Computed values

TaAu8 (I4/mmm) by DFT-r2SCAN -> lightness (L*) 82, CIE a* 1, b* 10, CIELAB chroma C* 10
monoclinic C12H8Ag2FeN8 (C2/c, no. 15) by r2SCAN+rVV10 -> hole effective mass at 9 degrees from the crystallographic c direction 3.8 m0, hole effective mass at 9° from the a* axis 13 m0